Computed values

compound, space group, system, functional, remark, result, experiment
zincblende aluminum phosphide, -, "ε_[001] = -1.5%, uniaxial", GGA-PBE, without LO-TO splitting, highest optical phonon frequency at Γ 430 cm⁻¹, "unstrained AlP (zincblende, F-43m): zone-centre TO phonon 439.4 cm⁻¹ (single crystal)"
tetragonal ordered Mg0.25Cd0.5Zn0.25Se, "I-4, No. 82", -, PET-OMat-S (machine-learned potential), -, bulk modulus 47 GPa, -
orthorhombic sodium silver manganese oxide NaAgMnO2, "Cccm, No. 66", -, r²SCAN, -, largest local spin magnetic moment μ_spin 4.230 μB, -
trigonal ordered Sn0.25Si0.75C, "P3m1, No. 156", +1.5% biaxial strain parallel to (0001), GGA-PBE, -, perpendicular strain ε⊥ along the (0001) normal -0.341 %, -